Calculated properties

According to a learned potential, which relaxed it where DFT didn't, KTlPb2S3 in P21/m has an average atomic volume at the MLIP-relaxed geometry of 28.29 Å3/atom, a ML-potential formation energy at its own relaxed geometry of -0.602 eV/atom and an E_hull (ML potential only, no DFT relaxation) of 38 meV per atom.

According to HSEsol, chalcopyrite copper indium diselenide has a net magnetic moment μ of 0.00 Bohr magnetons per atom.

According to r²SCAN, 1T-Li2MnO2 has a net magnetic moment μ of 0.00 Bohr magnetons per atom.

At the r²SCAN level, HfMnH7 in R3m shows a mean atomic volume of 6.8 Å3/atom.

At the r²SCAN level, BiCoO3 in Pcca shows a net magnetic moment μ of 0.00 Bohr magnetons per atom.

At the r2SCAN+D3 level, selenium in Pm-3m, No. 221 shows a ΔE_f of 0.22 eV/atom. Experiment gives Se (amorphous, vitreous) a formation enthalpy of 5 kJ/mol (298 K).

According to PBE, CsLiPt in P63/mmc, No. 194 has a computed direct band gap of 0.82 eV.

According to r2SCAN+rVV10, silicon dioxide in I4/mcm, No. 140 has a volumetric mass density of 2.70 g/cm3, a decomposition energy (negative if stable) of 445 meV per atom and a cohesive energy E_c of 6.12 eV/atom. Experimentally, SiO2 (hexagonal quartz-like) has a density of 2.65 g/cm³. Experimentally, SiO2 (phase not stated) has a cohesive energy of 445.8 kcal/mol (atomization enthalpy of polymeric solid).

At the r2SCAN+rVV10 level, Cs2I5OTa in I4mm, No. 107 shows an electron band mass of 1.04 m0.

According to r²SCAN, rock salt magnesium selenide has a net magnetic moment μ of 0.00 Bohr magnetons per atom.

According to r²SCAN, BaO6Os2 in C2/m, No. 12 has a ΔE_f of -1.65 eV/atom.

According to r²SCAN, BiK2Pt in Amm2, No. 38 has a net magnetic moment μ of 0.08 Bohr magnetons per atom.

At the r²SCAN level, GdBiF6 in Amm2 (remark: the magnetic order is undecided) shows a site magnetic moment (max.) of 6.89 Bohr magnetons, a μ_0M_s of 0.78 T and a FM stabilisation energy against the most favourable competing order of 0.0 meV per magnetic atom.

According to r²SCAN, CsPb6 in Fm-3 has a volumetric mass density of 6.41 g/cm3, a decomposition energy (negative if stable) of 43 meV per atom and a cohesive energy E_c of 2.62 eV/atom.

At the r2SCAN+rVV10 level, AgBa2ClO2 in R-3m, No. 166 shows a volumetric mass density of 4.87 g/cm3, a decomposition energy (negative if stable) of 22 meV per atom and a cohesive energy E_c of 4.72 eV/atom.

According to r2SCAN+rVV10, vacancy-ordered double perovskite rubidium hexabromotitanate(IV) has a volumetric mass density of 4.13 g/cm3, a decomposition energy (negative if stable) of -68 meV per atom and a cohesive energy E_c of 3.43 eV/atom.